Relaxed structures from a DFT study of these cases:
- an N vacancy with added H near the interface of SiO2 on the polar faces of GaN
- an N vacancy near the interface of SiO2 on the polar faces of GaN

They can include metastable forms and reference structures, such as a clean host or a free molecule. Learned potentials proposed many of the starting structures, and made any amorphous part.

A periodic cell (Ga79H7N74O73Si33, charge -1, net moment 1 μB), relaxed in r2SCAN:
266
Lattice="11.4786 0 0 -0.4415 11.4701 0 0.483 -0.349 25.1699" pbc="T T T"
N 2.299 8.849 0.434
N 8.463 7.217 0.485
N 4.592 11.114 0.593
N 9.385 4.178 0.666
N 6.248 4.88 0.7
N 3.219 5.732 0.698
N 0.117 6.479 0.719
N 5.414 8.018 0.666
N 1.881 0.463 0.84
N 7.215 1.906 0.839
N 10.707 9.569 0.827
N 7.722 10.359 0.83
N 10.313 1.197 0.906
N 4.067 2.719 0.916
N 1 3.477 0.859
Ga 8.02 5.436 1.218
Ga 4.074 9.347 1.223
Ga 4.998 6.203 1.343
Ga 1.883 7.058 1.278
Ga 10.254 7.739 1.263
Ga 7.198 8.552 1.326
Ga 1.026 10.091 1.327
Ga 6.757 0.114 1.387
Ga 3.711 0.88 1.353
Ga 8.969 2.441 1.439
Ga 5.862 3.147 1.411
Ga 2.755 4.006 1.449
Ga 11.107 4.743 1.38
Ga 0.562 1.71 1.511
Ga 9.451 10.896 1.5
N 8.083 5.514 3.182
N 10.258 7.781 3.244
N 4.093 9.31 3.215
N 6.747 0.114 3.338
N 3.665 0.877 3.321
N 5.842 3.123 3.294
N 11.129 4.728 3.335
N 4.995 6.257 3.273
N 1.911 7.036 3.259
N 7.193 8.542 3.269
N 1.021 10.068 3.283
N 0.576 1.687 3.428
N 8.935 2.453 3.387
N 2.764 3.984 3.376
N 9.415 10.858 3.42
Ga 6.334 4.952 3.852
Ga 0.126 6.527 3.919
Ga 8.505 7.263 3.942
Ga 5.424 8.038 3.937
Ga 2.352 8.812 3.938
Ga 1.902 0.378 3.974
Ga 10.273 1.189 4.035
Ga 7.161 1.909 3.999
Ga 4.088 2.672 3.986
Ga 0.993 3.488 4.013
Ga 9.339 4.264 3.986
Ga 3.256 5.768 3.977
Ga 10.738 9.546 3.956
Ga 7.632 10.319 3.977
Ga 4.538 11.073 3.963
H 6.106 4.323 5.36
N 1.868 0.38 5.925
N 7.143 1.907 5.942
N 4.015 2.651 5.938
N 0.968 3.5 5.944
N 9.237 4.323 5.936
N 3.369 5.759 5.922
N 0.163 6.528 5.889
N 8.55 7.349 5.89
N 5.436 8.095 5.894
N 2.354 8.824 5.9
N 10.751 9.582 5.906
N 7.639 10.353 5.929
N 4.531 11.094 5.928
N 10.263 1.205 5.979
Ga 8.889 2.499 6.542
Ga 11.073 4.76 6.532
Ga 1.981 7.012 6.512
Ga 10.294 7.806 6.54
Ga 9.413 10.846 6.548
Ga 6.743 0.132 6.573
Ga 3.625 0.877 6.561
Ga 0.581 1.696 6.567
Ga 5.789 3.192 6.579
Ga 2.762 4.015 6.557
Ga 7.798 5.651 6.617
Ga 5.264 6.232 6.65
Ga 7.2 8.574 6.564
Ga 4.118 9.306 6.578
Ga 1.016 10.076 6.578
N 1.934 7.041 8.443
N 6.76 0.138 8.537
N 3.634 0.901 8.519
N 0.6 1.673 8.529
N 8.909 2.461 8.476
N 5.832 3.216 8.548
N 2.715 4.016 8.507
N 11.126 4.721 8.48
N 10.266 7.806 8.502
N 7.2 8.567 8.548
N 9.433 10.821 8.504
N 8.034 5.523 8.629
N 4.98 6.294 8.637
N 4.128 9.321 8.562
N 1.018 10.09 8.56
Ga 10.258 1.185 9.019
Ga 0.16 6.524 8.999
Ga 4.034 2.729 9.084
Ga 9.358 4.233 9.139
Ga 2.34 8.792 9.147
Ga 4.541 11.135 9.135
Ga 1.899 0.396 9.225
Ga 7.16 1.946 9.15
Ga 0.97 3.471 9.175
Ga 3.217 5.776 9.202
Ga 8.514 7.292 9.218
Ga 5.466 8.041 9.238
Ga 10.747 9.549 9.207
Ga 7.673 10.345 9.176
Ga 6.263 4.991 9.269
N 10.229 1.187 10.904
N 0.223 6.524 10.872
N 3.977 2.761 10.973
N 7.126 1.953 11.105
N 9.356 4.203 11.091
N 3.215 5.762 11.137
N 2.372 8.8 11.102
N 7.739 10.37 11.133
N 4.531 11.154 11.126
N 0.898 3.435 11.207
N 8.512 7.279 11.21
N 1.922 0.407 11.291
N 6.213 4.951 11.296
N 5.487 8.063 11.272
N 10.791 9.492 11.254
Ga 4.124 9.344 11.502
Ga 11.103 4.843 11.605
Ga 6.796 0.159 11.716
Ga 3.739 1.046 11.745
Ga 0.435 1.585 11.69
Ga 8.92 2.418 11.685
Ga 5.718 3.119 11.739
Ga 10.352 7.603 11.671
Ga 9.537 10.91 11.687
Ga 2.707 3.999 11.814
Ga 8.018 5.45 11.783
Ga 1.887 7.002 11.801
Ga 7.275 8.624 11.914
Ga 1.093 10.036 11.917
Ga 4.912 6.268 11.974
O 10.652 6.03 13.074
O 10.945 0.311 13.204
O 4.885 2.043 13.227
H 2.689 3.917 13.34
H 1.663 6.963 13.31
O 6.652 -0.156 13.463
O 8.942 1.998 13.455
O 8.192 5.309 13.579
O 7.422 8.948 13.711
O 1.474 9.783 13.669
O 4.801 6.373 13.809
Si 9.825 0.928 14.269
Si 9.617 5.58 14.251
Si 7.079 10.366 14.424
Si 4.968 2.429 14.821
O 8.493 11.136 14.793
O 6.068 3.642 14.883
O 3.172 8.093 14.926
Si 2.391 9.509 14.946
O 10.139 4.256 14.998
O 3.55 10.659 14.965
Si 3.934 6.681 15.132
O 2.815 5.5 15.347
O 9.635 6.836 15.28
O 3.522 2.922 15.352
O 10.593 1.68 15.482
O 0.987 3.506 15.701
O 6.102 10.241 15.73
O 5.44 1.209 15.764
Si 2.499 4.029 15.941
Si 10.899 3.205 15.951
O 7.374 5.853 16.042
Si 4.742 11.088 15.985
Si 6.786 4.323 16.168
O 1.539 9.583 16.307
Si 8.528 6.954 16.437
O 4.789 6.796 16.55
O 7.912 3.304 16.714
O 8.191 8.531 16.66
O 10.501 9.888 16.857
O 5.631 4.449 17.308
O 10.359 3.344 17.493
O 2.634 4.106 17.529
Si 0.495 9.603 17.509
Si 9.021 9.664 17.487
O 4.228 10.803 17.493
O 8.106 10.985 17.686
Si 5.277 5.941 17.86
O 9.125 6.479 17.867
Si 8.824 3.209 18.058
O 0.521 8.174 18.296
O 0.913 10.8 18.537
O 6.608 6.439 18.692
O 8.566 1.827 18.84
Si 2.754 4.871 18.927
O 4.071 5.822 18.926
Si 4.869 -0.172 19.02
Si 8.003 0.323 18.998
O 9.375 9.207 19.008
O 6.412 0.283 19.147
O 8.364 4.373 19.099
Si 8.143 5.983 19.062
O 1.464 5.811 19.195
O 3.98 1.167 19.261
Si 0.994 7.309 19.588
O 2.904 3.667 19.974
O 4.017 10.059 20.008
Si 1.192 -0.129 20.064
O 2.268 8.059 20.235
O 1.64 1.411 20.278
Si 3.123 2.103 20.284
O 8.14 11.08 20.341
Si 9.431 10.113 20.36
O 8.603 6.641 20.453
O 10.688 11.121 20.475
O 11.236 7.138 20.64
Si 2.866 9.385 20.949
O 1.674 10.474 21.062
Si 9.779 7.372 21.296
O 9.499 8.96 21.473
O 3.966 2.175 21.654
O 5.369 0.019 22.31
O 3.242 8.934 22.468
Si 4.843 1.452 22.785
O 9.669 6.758 22.812
O 5.732 8.951 23.377
O 6.052 2.23 23.538
O 4.92 4.467 23.471
O 11.064 4.592 23.508
O 2.329 5.034 23.54
O 1.129 7.633 23.498
O 9.802 2.219 23.573
O 8.37 4.391 23.588
O 6.984 6.564 23.632
O 1.128 1.184 23.717
O 7.793 -0.255 23.774
O 4.281 6.903 23.785
O 8.32 8.646 23.799
Si 2.288 8.692 23.785
Ga 5.605 10.688 23.775
O 9.92 10.653 23.816
O 3.704 0.995 23.916
Ga 6.607 4 23.929
Ga 0.766 5.885 23.933
Si 8.534 7.064 23.927
O 1.627 10.186 23.869
Si 9.801 3.756 24.015
Ga 10.865 0.893 24.109
Si 3.778 5.374 24.074
Si 5.74 7.556 24.07
Si 8.453 10.173 24.234
Si 2.309 0.265 24.252
H 7.714 1.489 24.984
H 1.492 3.077 25.005
H 11.136 9.343 24.981
H 4.555 2.387 25.07

A periodic cell (Ga79H7N74O73Si33), relaxed in r2SCAN:
266
Lattice="11.4786 0 0 -0.4415 11.4701 0 0.483 -0.349 25.1699" pbc="T T T"
N 2.294 8.837 0.436
N 8.452 7.185 0.508
N 4.585 11.098 0.589
N 9.372 4.173 0.698
N 6.236 4.86 0.73
N 3.214 5.726 0.717
N 0.111 6.47 0.726
N 5.406 7.997 0.681
N 1.871 0.448 0.834
N 7.216 1.883 0.834
N 10.699 9.55 0.828
N 7.72 10.336 0.835
N 10.308 1.18 0.905
N 4.047 2.702 0.914
N 0.99 3.468 0.86
Ga 8.002 5.417 1.249
Ga 4.065 9.332 1.217
Ga 3.698 0.858 1.338
Ga 1.874 7.053 1.279
Ga 10.246 7.724 1.266
Ga 7.195 8.533 1.325
Ga 1.018 10.077 1.318
Ga 6.752 0.088 1.371
Ga 8.97 2.423 1.436
Ga 5.848 3.106 1.379
Ga 2.743 3.997 1.448
Ga 11.103 4.735 1.384
Ga 4.988 6.19 1.356
Ga 0.557 1.697 1.501
Ga 9.448 10.881 1.495
N 4.09 9.292 3.215
N 6.744 0.086 3.327
N 3.655 0.855 3.313
N 5.827 3.065 3.278
N 11.117 4.721 3.342
N 8.026 5.479 3.261
N 5 6.228 3.315
N 1.907 7.027 3.266
N 10.242 7.76 3.252
N 7.19 8.524 3.274
N 1.012 10.054 3.28
N 0.575 1.678 3.422
N 8.936 2.439 3.387
N 2.757 3.977 3.378
N 9.414 10.845 3.417
Ga 6.275 4.861 3.771
Ga 0.121 6.519 3.924
Ga 5.423 8.038 3.938
Ga 2.346 8.805 3.938
Ga 1.892 0.362 3.966
Ga 10.277 1.174 4.029
Ga 7.176 1.866 3.97
Ga 4.059 2.644 3.963
Ga 0.983 3.478 4.01
Ga 9.34 4.244 4.002
Ga 3.238 5.761 3.989
Ga 8.495 7.253 3.959
Ga 10.733 9.532 3.954
Ga 7.636 10.303 3.97
Ga 4.534 11.059 3.954
H 6.102 4.282 5.343
N 1.875 0.386 5.919
N 7.174 1.888 5.915
N 4.029 2.669 5.922
N 0.975 3.501 5.94
N 9.243 4.325 5.949
N 3.374 5.77 5.931
N 0.163 6.531 5.893
N 8.541 7.341 5.905
N 5.444 8.12 5.894
N 2.356 8.831 5.899
N 10.754 9.58 5.905
N 7.65 10.354 5.923
N 4.536 11.104 5.919
N 10.275 1.204 5.974
Ga 8.915 2.498 6.541
Ga 5.807 3.088 6.514
Ga 11.085 4.764 6.54
Ga 1.977 7.025 6.519
Ga 10.297 7.809 6.548
Ga 6.752 0.115 6.569
Ga 3.625 0.878 6.557
Ga 0.589 1.699 6.569
Ga 2.756 4.029 6.558
Ga 7.21 8.588 6.577
Ga 4.113 9.323 6.581
Ga 1.017 10.082 6.583
Ga 9.423 10.849 6.55
Ga 7.834 5.66 6.67
Ga 5.247 6.303 6.653
N 5.849 3.273 8.444
N 1.938 7.06 8.445
N 6.764 0.162 8.526
N 3.646 0.923 8.507
N 0.609 1.688 8.525
N 8.919 2.478 8.468
N 2.721 4.034 8.499
N 11.137 4.735 8.482
N 10.273 7.822 8.504
N 9.441 10.834 8.501
N 8.049 5.545 8.643
N 4.986 6.316 8.621
N 7.205 8.585 8.551
N 4.133 9.339 8.557
N 1.026 10.108 8.561
Ga 10.269 1.197 9.019
Ga 0.166 6.54 9.008
Ga 7.166 1.975 9.125
Ga 4.05 2.755 9.057
Ga 9.375 4.246 9.146
Ga 4.546 11.151 9.135
Ga 1.909 0.416 9.233
Ga 0.977 3.482 9.184
Ga 3.22 5.795 9.2
Ga 8.526 7.321 9.234
Ga 5.469 8.066 9.245
Ga 2.345 8.81 9.155
Ga 10.756 9.565 9.216
Ga 7.681 10.367 9.179
Ga 6.272 5.024 9.268
N 10.237 1.206 10.898
N 4.003 2.782 10.94
N 0.23 6.542 10.876
N 7.125 1.981 11.074
N 9.366 4.221 11.089
N 3.225 5.781 11.128
N 2.38 8.819 11.106
N 7.746 10.392 11.128
N 4.539 11.174 11.117
N 0.908 3.451 11.209
N 8.52 7.3 11.211
N 1.935 0.43 11.291
N 6.22 4.97 11.279
N 5.492 8.082 11.266
N 10.799 9.511 11.257
Ga 4.131 9.366 11.51
Ga 11.113 4.862 11.615
Ga 6.804 0.184 11.708
Ga 3.753 1.073 11.74
Ga 0.438 1.598 11.705
Ga 8.925 2.436 11.674
Ga 5.726 3.141 11.742
Ga 10.361 7.618 11.689
Ga 9.544 10.93 11.687
Ga 2.724 4.014 11.8
Ga 8.026 5.47 11.78
Ga 1.896 7.019 11.804
Ga 7.28 8.645 11.914
Ga 1.101 10.056 11.926
Ga 4.917 6.287 11.976
O 10.645 6.057 13.072
O 10.962 0.349 13.194
O 4.883 2.061 13.21
H 2.734 3.915 13.323
H 1.673 6.965 13.312
O 8.932 2.005 13.437
O 6.655 -0.138 13.451
O 8.188 5.328 13.572
O 7.419 8.964 13.705
O 1.47 9.792 13.674
O 4.807 6.387 13.803
Si 9.826 0.95 14.261
Si 9.611 5.598 14.253
Si 7.082 10.384 14.417
Si 4.962 2.441 14.815
O 8.505 11.146 14.768
O 6.064 3.652 14.873
O 3.171 8.098 14.915
O 10.136 4.267 14.979
Si 2.392 9.516 14.951
O 3.554 10.663 14.96
Si 3.936 6.689 15.129
O 3.513 2.929 15.338
O 2.819 5.504 15.331
O 9.632 6.848 15.285
O 10.587 1.7 15.474
O 0.982 3.523 15.69
O 6.109 10.262 15.722
O 5.435 1.218 15.75
Si 10.895 3.224 15.946
Si 2.496 4.039 15.936
O 7.376 5.855 16.039
Si 4.742 11.098 15.982
Si 6.782 4.327 16.165
O 1.544 9.588 16.314
Si 8.525 6.958 16.445
O 4.788 6.802 16.546
O 7.905 3.303 16.707
O 8.188 8.535 16.668
O 10.504 9.883 16.86
O 5.625 4.454 17.3
O 10.352 3.363 17.485
O 2.632 4.118 17.523
Si 0.496 9.599 17.515
Si 9.025 9.662 17.495
O 4.233 10.811 17.489
O 8.114 10.985 17.688
Si 5.272 5.946 17.858
O 9.122 6.481 17.873
Si 8.819 3.212 18.053
O 0.525 8.167 18.297
O 0.91 10.793 18.55
O 6.604 6.443 18.689
O 8.571 1.829 18.835
Si 2.752 4.872 18.927
O 4.067 5.828 18.924
Si 4.876 -0.176 19.022
Si 8.01 0.325 18.999
O 9.383 9.207 19.017
O 8.352 4.372 19.095
Si 8.136 5.981 19.063
O 6.419 0.28 19.151
O 1.461 5.806 19.209
O 3.984 1.159 19.272
Si 0.989 7.305 19.593
O 2.911 3.663 19.968
O 4.026 10.048 20.004
Si 1.196 -0.133 20.076
O 2.26 8.059 20.246
O 1.64 1.411 20.285
Si 3.124 2.101 20.285
O 8.151 11.087 20.345
Si 9.433 10.109 20.371
O 8.594 6.631 20.461
O 10.698 11.104 20.507
O 11.228 7.141 20.645
Si 2.873 9.383 20.946
O 1.694 10.484 21.073
Si 9.77 7.367 21.299
O 9.477 8.952 21.485
O 3.965 2.179 21.66
O 5.372 0.016 22.305
O 3.247 8.93 22.472
Si 4.84 1.446 22.783
O 9.667 6.739 22.817
O 5.735 8.931 23.391
O 4.912 4.451 23.497
O 11.062 4.57 23.539
O 1.129 7.617 23.498
O 6.048 2.219 23.553
O 9.775 2.207 23.614
O 8.367 4.399 23.624
O 2.32 5.013 23.566
O 6.972 6.535 23.646
O 1.116 1.173 23.718
O 7.791 -0.281 23.781
O 4.272 6.89 23.795
O 8.318 8.608 23.826
Si 2.285 8.681 23.776
O 9.916 10.63 23.823
Ga 5.601 10.671 23.761
O 3.698 0.977 23.913
Ga 6.602 3.991 23.932
Ga 0.759 5.876 23.934
Si 8.529 7.023 23.934
O 1.613 10.169 23.872
Si 9.792 3.747 24.041
Ga 10.854 0.873 24.101
Si 3.77 5.363 24.088
Si 5.734 7.535 24.078
Si 2.3 0.25 24.242
Si 8.449 10.142 24.235
H 7.724 1.463 24.98
H 1.483 3.076 25.006
H 11.128 9.32 24.981
H 4.523 2.372 25.068

A periodic cell (Ga79H7N74O73Si33, charge +1, net moment 1 μB), relaxed in r2SCAN:
266
Lattice="11.4786 0 0 -0.4415 11.4701 0 0.483 -0.349 25.1699" pbc="T T T"
N 2.294 8.843 0.434
N 8.452 7.192 0.508
N 4.585 11.104 0.591
N 9.374 4.177 0.704
N 6.237 4.869 0.749
N 3.213 5.733 0.72
N 0.11 6.477 0.719
N 5.405 8.002 0.683
N 1.873 0.455 0.836
N 10.699 9.555 0.824
N 7.718 10.343 0.839
N 10.308 1.183 0.902
N 7.205 1.9 0.863
N 4.069 2.712 0.938
N 0.995 3.469 0.853
Ga 8.007 5.424 1.238
Ga 10.246 7.73 1.25
Ga 4.063 9.341 1.205
Ga 3.701 0.866 1.328
Ga 1.871 7.062 1.263
Ga 7.194 8.541 1.313
Ga 1.019 10.084 1.307
Ga 6.751 0.094 1.365
Ga 8.973 2.424 1.428
Ga 5.856 3.133 1.432
Ga 2.745 3.999 1.436
Ga 11.111 4.739 1.365
Ga 4.986 6.2 1.352
Ga 0.556 1.699 1.492
Ga 9.449 10.885 1.487
N 10.242 7.768 3.245
N 4.086 9.302 3.214
N 6.744 0.099 3.33
N 3.66 0.869 3.315
N 11.126 4.724 3.331
N 8.038 5.486 3.268
N 4.991 6.239 3.325
N 1.899 7.037 3.258
N 7.186 8.529 3.272
N 1.012 10.061 3.275
N 0.575 1.679 3.417
N 8.941 2.439 3.387
N 5.839 3.113 3.354
N 2.756 3.98 3.373
N 9.412 10.845 3.414
Ga 6.288 4.908 3.79
Ga 0.116 6.522 3.906
Ga 8.498 7.263 3.933
Ga 5.416 8.051 3.915
Ga 2.342 8.813 3.928
Ga 10.735 9.539 3.942
Ga 4.534 11.069 3.946
Ga 1.895 0.367 3.957
Ga 10.282 1.17 4.021
Ga 7.187 1.87 3.976
Ga 4.053 2.653 3.967
Ga 0.984 3.475 3.997
Ga 9.358 4.239 3.974
Ga 3.216 5.767 3.96
Ga 7.634 10.309 3.962
H 6.175 4.497 5.539
N 1.879 0.384 5.915
N 7.177 1.894 5.92
N 4.041 2.68 5.926
N 0.983 3.484 5.931
N 9.294 4.29 5.933
N 3.307 5.767 5.916
N 0.141 6.526 5.883
N 8.521 7.321 5.896
N 5.436 8.096 5.888
N 2.35 8.831 5.895
N 10.749 9.574 5.898
N 7.641 10.336 5.922
N 4.539 11.101 5.915
N 10.277 1.188 5.969
Ga 8.927 2.47 6.545
Ga 5.812 3.08 6.53
Ga 11.126 4.748 6.541
Ga 1.926 7.041 6.516
Ga 10.297 7.815 6.547
Ga 9.417 10.837 6.549
Ga 6.752 0.11 6.571
Ga 3.626 0.877 6.558
Ga 0.589 1.685 6.57
Ga 2.745 4.008 6.564
Ga 7.198 8.575 6.585
Ga 4.099 9.337 6.581
Ga 1.012 10.086 6.583
Ga 8.062 5.622 6.678
Ga 5.016 6.381 6.661
N 5.847 3.263 8.45
N 1.932 7.054 8.44
N 6.761 0.153 8.524
N 3.644 0.914 8.505
N 0.607 1.678 8.524
N 8.919 2.466 8.467
N 2.715 4.023 8.499
N 11.137 4.725 8.479
N 10.265 7.811 8.497
N 7.199 8.573 8.548
N 9.437 10.822 8.497
N 8.042 5.529 8.611
N 4.982 6.299 8.592
N 4.129 9.328 8.55
N 1.021 10.101 8.559
Ga 10.27 1.182 9.024
Ga 0.159 6.532 9.014
Ga 7.167 1.962 9.133
Ga 4.044 2.742 9.065
Ga 4.543 11.144 9.142
Ga 1.907 0.408 9.243
Ga 0.972 3.467 9.198
Ga 9.382 4.221 9.155
Ga 3.198 5.78 9.207
Ga 8.521 7.32 9.238
Ga 2.338 8.805 9.161
Ga 10.752 9.557 9.224
Ga 7.679 10.361 9.182
Ga 6.264 5.003 9.262
Ga 5.466 8.064 9.25
N 10.233 1.198 10.898
N 3.998 2.775 10.943
N 0.227 6.534 10.876
N 7.122 1.974 11.075
N 9.361 4.216 11.085
N 3.224 5.776 11.122
N 2.377 8.811 11.106
N 7.743 10.382 11.125
N 4.536 11.165 11.118
N 0.902 3.441 11.216
N 8.514 7.289 11.199
N 1.933 0.423 11.292
N 6.218 4.965 11.259
N 5.486 8.072 11.254
N 10.793 9.501 11.259
Ga 4.126 9.36 11.522
Ga 11.111 4.857 11.623
Ga 6.802 0.175 11.713
Ga 0.431 1.584 11.726
Ga 8.922 2.426 11.677
Ga 5.721 3.132 11.748
Ga 10.357 7.606 11.7
Ga 9.54 10.923 11.694
Ga 3.752 1.066 11.755
Ga 2.72 4.006 11.805
Ga 8.021 5.463 11.783
Ga 1.893 7.013 11.808
Ga 7.275 8.636 11.914
Ga 1.098 10.05 11.933
Ga 4.914 6.279 11.978
O 10.628 6.063 13.064
O 10.97 0.355 13.19
O 4.884 2.056 13.208
H 2.742 3.922 13.327
H 1.669 6.945 13.313
O 6.651 -0.156 13.45
O 8.929 1.995 13.435
O 8.181 5.321 13.569
O 7.416 8.949 13.701
O 1.474 9.787 13.674
O 4.813 6.378 13.796
Si 9.828 0.946 14.264
Si 9.603 5.594 14.256
Si 7.083 10.371 14.419
O 8.512 11.13 14.748
Si 4.964 2.439 14.819
O 6.066 3.65 14.866
O 3.177 8.092 14.893
O 10.142 4.257 14.956
Si 2.398 9.51 14.953
O 3.56 10.657 14.957
Si 3.94 6.684 15.127
O 3.513 2.926 15.333
O 2.824 5.499 15.322
O 9.631 6.843 15.283
O 10.585 1.697 15.473
O 5.441 1.213 15.745
O 0.984 3.52 15.679
O 6.113 10.257 15.723
Si 10.897 3.223 15.941
Si 2.496 4.037 15.936
O 7.379 5.852 16.033
Si 4.745 11.094 15.985
Si 6.782 4.326 16.163
O 1.552 9.576 16.314
Si 8.525 6.958 16.447
O 4.792 6.803 16.539
O 7.906 3.303 16.702
O 8.193 8.535 16.662
O 10.511 9.879 16.856
O 5.621 4.455 17.292
O 10.352 3.372 17.475
O 2.626 4.118 17.52
Si 0.502 9.595 17.516
Si 9.033 9.66 17.494
O 4.233 10.814 17.49
O 8.123 10.984 17.683
Si 5.273 5.946 17.855
O 9.123 6.48 17.873
Si 8.821 3.213 18.049
O 0.528 8.163 18.297
O 0.915 10.79 18.549
O 6.605 6.441 18.684
O 8.58 1.829 18.828
Si 2.752 4.873 18.925
O 4.065 5.831 18.916
Si 4.884 -0.175 19.023
Si 8.018 0.325 18.993
O 9.39 9.204 19.016
O 6.427 0.278 19.144
O 8.352 4.371 19.092
Si 8.136 5.979 19.062
O 1.462 5.804 19.214
O 3.994 1.159 19.284
Si 0.992 7.304 19.594
O 2.919 3.665 19.965
O 4.037 10.046 20.003
Si 1.201 -0.132 20.073
O 2.262 8.059 20.248
O 1.642 1.413 20.282
Si 3.126 2.103 20.286
O 8.157 11.089 20.341
Si 9.437 10.109 20.368
O 8.595 6.628 20.462
O 10.706 11.098 20.511
O 11.232 7.143 20.649
Si 2.878 9.385 20.939
O 1.704 10.49 21.073
Si 9.77 7.369 21.294
O 9.472 8.953 21.486
O 3.955 2.188 21.672
O 5.365 0.028 22.307
O 3.251 8.935 22.47
Si 4.835 1.457 22.788
O 9.669 6.742 22.818
O 5.735 8.94 23.397
O 4.913 4.452 23.511
O 11.063 4.568 23.544
O 1.125 7.627 23.499
O 6.046 2.22 23.569
O 9.764 2.209 23.624
O 8.365 4.41 23.643
O 2.319 5.017 23.57
O 6.971 6.538 23.649
O 1.117 1.183 23.723
O 7.789 -0.268 23.796
O 4.271 6.894 23.796
O 8.313 8.612 23.834
Si 2.284 8.69 23.765
O 9.916 10.632 23.826
Ga 5.601 10.681 23.752
O 3.703 0.989 23.932
Ga 6.602 3.989 23.937
Ga 0.756 5.884 23.917
Si 8.529 7.027 23.928
O 1.614 10.178 23.875
Si 9.791 3.75 24.043
Ga 10.854 0.876 24.089
Si 3.769 5.368 24.086
Si 5.733 7.54 24.074
Si 2.302 0.259 24.24
Si 8.447 10.148 24.233
H 7.689 1.498 25.006
H 1.488 3.074 24.998
H 11.128 9.328 24.977
H 4.586 2.387 25.09
